* Si2H6* decomposition to SiH3SiH2* and H* on the (110) face of molybdenum carrying 2.3 acetylacetonate groups per square nanometer, 1.75 nm² cell, acac: acetylacetonate: optB88-vdW//rev-vdW-DF2 (remark: the same calculation in rev-vdW-DF2 missed its lab check on clean surfaces' barriers; it may split as it lands; the layer has a lower arrangement that the search missed; further bonds break past the saddle) activation energy from the adsorbed reactant 0.03 eV
* surface reaction N2H4(ads) → 2 NH2(ads) on Ru(10-15) with 1.8 EtCp per nm² coadsorbed, cell cross-section 1.69 nm^2: r2SCAN+rVV10//rev-vdW-DF2 (remark: the same calculation in rev-vdW-DF2 missed its lab check on clean surfaces' barriers) activation energy from the adsorbed reactant 0.23 eV, activation barrier for the back reaction starting from separately adsorbed products 3.16 eV
* splitting of chemisorbed Al(CH3) into a aluminum adatom and adsorbed CH3 on RuAl(110) with a mixed aluminum/ruthenium termination: rev-vdW-DF2 (remark: this method missed its lab check) activation energy from the adsorbed reactant 0.88 eV
* cleavage of iodine from surface-bound AlH2I, with AlH2 and I both staying adsorbed, on Ni2Al3(10-11) terminated by aluminum: optB88-vdW//rev-vdW-DF2 (remark: the same calculation in rev-vdW-DF2 missed its lab check) activation energy from the adsorbed reactant 0.24 eV, E_a,app (from the gas-phase reactant) -2.31 eV
* reaction Ni(iPr-amd)2* → Ni(iPr-amd)* + iPr-amd* on Al/Ni-terminated NiAl(110) precovered with 8.5 H per nm², 1.64 nm² cell, iPr-amd: N,N'-diisopropylacetamidinate: RPBE//rev-vdW-DF2 (remark: the barrier may be far too high, as the path may not begin at the reactant's lowest pose; the surface itself rearranges; DFT didn't follow the whole path; the reactant is unbound in this method, so this means little) activation energy from the adsorbed reactant 0.27 eV
* the reaction Si3H8* → SiH3SiH2SiH2* + H* on Si-terminated PtSi(011) (axes b < a < c) precovered with 3.8 CH2CHCH2 per nm², 1.58 nm² cell: r2SCAN+rVV10//rev-vdW-DF2 (remark: the same calculation in rev-vdW-DF2 missed its lab check on clean surfaces' barriers; the saddle has no imaginary mode on a rigid slab) activation energy from the adsorbed reactant 0.71 eV, activation barrier for the back reaction starting from separately adsorbed products 1.27 eV, E_a,app (from the gas-phase reactant) 0.22 eV
* reaction AlH3(N(CH3)3)* → AlH3* + N(CH3)3* on Al-terminated θ-CuAl2(001) precovered with 1.1 hfac per nm², 1.83 nm² cell, hfac: hexafluoroacetylacetonate: RPBE//rev-vdW-DF2 (remark: the saddle has no imaginary mode on a rigid slab) activation energy from the adsorbed reactant 1.01 eV, E_a,app (from the gas-phase reactant) 0.01 eV
* reaction Zr(N(CH3)2)3(Cp)* → Zr(cyclo[CCHCHCHCH])(N(CH3)2)3* + H* on Si-terminated ZrSi2(021) (axes c < a < b): RPBE//rev-vdW-DF2 (remark: the reactant is unbound in this method, so this means little) activation energy from the adsorbed reactant 1.09 eV
* reaction Hf(MeCp)(NH3)* → Hf(MeCp)* + NH3* on Hf/N-terminated HfN(100): RPBE//rev-vdW-DF2 activation energy from the adsorbed reactant 0.49 eV
* reaction Ti(N(CH3)2)2Cl2* → Ti(N(CH3)2)Cl2* + N(CH3)2* on Al-terminated γ-TiAl(110) precovered with 5.8 C2H5 per nm², cell cross-section 1.37 nm^2: r2SCAN+rVV10//rev-vdW-DF2 (remark: the same calculation in rev-vdW-DF2 missed its lab check on clean surfaces' barriers; the surface itself rearranges; the energy of spin polarization is rev-vdW-DF2's; the layer rearranges into a higher form than its reference, and a lower one may exist; may include a further rebuilding of the surface; only an estimate, as no saddle converged; the slab's lower magnetic state isn't used) activation energy from the adsorbed reactant 3.24 eV, E_a,app (from the gas-phase reactant) 2.64 eV
* reaction Mo((CH3)3CN)2(N(CH3)2)* → Mo((CH3)3CN)(N(CH3)2)* + (CH3)3CN* on Mo/Si-terminated tetragonal MoSi2(110): optB88-vdW//rev-vdW-DF2 (remark: the same calculation in rev-vdW-DF2 missed its lab check; the saddle has no imaginary mode on a rigid slab) activation energy from the adsorbed reactant 0.72 eV
* the reaction SiCl2F2* → SiCl2F* + F* on Ni/Si-terminated NiSi(010) (axes b < a < c): r2SCAN+rVV10//rev-vdW-DF2 (remark: the same calculation in rev-vdW-DF2 missed its lab check; the path may rise further; only an estimate, as no saddle converged) activation energy from the adsorbed reactant 0.82 eV, E_a,app (from the gas-phase reactant) 0.43 eV